Computed values

r2SCAN run on MoO6U (R3) finished: optical permittivity ε_opt = 7.53